{"compound": "cubic copper aluminate", "space_group": "Fd-3m, cubic", "system": "uniaxial strain ε = +0.5% along [001]", "method": "hybrid DFT (HSE06)", "total magnetic moment per atom [Bohr magnetons per atom]": 0.14}
{"compound": "cubic copper gallium sulfide", "space_group": "F-43m, cubic", "method": "DFT (r2SCAN)", "crystal density [g cm⁻³]": 4.369, "average nearest-neighbour interatomic distance [Å]": 2.275, "lattice parameter along the a axis [Å]": 10.63, "experiment": "CuGaS2 (gallite, I-42d): density = 4.35 g/cm³ (calculated from X-ray cell)"}